Computed values

otherwise Cl-saturated Ge(001)(2×1), reaction Si3H8(g) → SiH(SiH3)2* + H* (dissociative adsorption) at the two atoms of one dimer (bare Ge and bare Ge), 2.56 nm² surface cell
functional: RPBE//r²SCAN+rVV10
remark: not checked against measurements
adsorption energy prior to reaction, negative for binding: 0.23 eV
E(product) − E(separated reactants): -0.47 eV

α-cristobalite SiO2(101) with single silanols (one OH per surface Si) at 4.9 per nm², reaction O-SbCl2* + Sb(SiMe3)3 → O-SbCl(Sb(SiMe3)2)* + SiMe3Cl (ligand swap with a co-reactant; following O-H* + SbCl3 → O-SbCl2* + HCl; the grafted Sb is bonded to one O of the surface), 1.63 nm² surface cell
functional: rev-vdW-DF2//r²SCAN+rVV10
remark: not checked against measurements
adsorption energy prior to reaction, negative for binding: -0.96 eV
net reaction energy including product desorption, from separated reactants to separated products: -0.92 eV
reaction energy from separated reactants to adsorbed products, before desorption: -1.55 eV
ΔE_des of the gaseous product: 0.63 eV

Si(111), with one CH3 on each top Si atom, etch step (*Si)3Si(CH3) + HBr(g) → (*Si)2SiBr(CH3) + *SiH (HBr breaking the Si-Si back bond), 1.15 nm² cell
functional: HSE06-D3(BJ)//r²SCAN+rVV10
remark: not checked against measurements
pre-reaction adsorption energy (negative = favorable): -0.17 eV
energy change on forming the product from the separated reactants: 1.08 eV

(10-10)-oriented ruthenium with a clean surface, etch step O2(g) → 2 O (each on 2 Ru) (O2 breaking its O-O bond), 0.92 nm² surface cell
functional: rev-vdW-DF2//r²SCAN+rVV10
remark: not checked against measurements; its electronic state is in doubt; r2SCAN+rVV10's magnetism here may be an artefact
pre-reaction adsorption energy, negative for a bound state: -2.80 eV
energy of the product relative to the separated reactants: -5.66 eV